First-principles data

* ScIr3B2 (space group P6/mmm), (11-21) surface, ending in Ir over ScIr2B2 and, on the other side, ending in ScIr2B2 over Ir: r2SCAN mean surface energy 2.02 J/m², mean tensile surface stress averaged over directions 3.5 N/m
* BaMg2PtAg (space group I4mm), (001) surface, ending in half a plane of Ag over Ba and, on the other side, ending in half a plane of Ag over 2 Mg: r2SCAN mean surface energy 0.74 J/m², mean tensile surface stress averaged over directions 0.4 N/m